crystal; space group; case; theory; remark; isotropic hyperfine coupling constant of ¹⁷⁷Hf [MHz]; ¹⁷⁷Hf dipolar HFC A_dip (A∥ = A_iso + 2A_dip) [MHz]
monoclinic HfO₂; #14; Liᵢ-In_{Hf} complex, charge -1, spin 1/2, about C1 symmetry, nucleus: Hf with 7 O at 2.07 to 2.24 Å and 1 Li at 2.53 Å, with the most spin; DD-PBE0 on HSE06 geometries; "hardly checked against measurements for such a metal; this charge is never the stable one; the orbital term is left out, and may be large; the isotropic part lacks core polarization"; -25.4; 7.93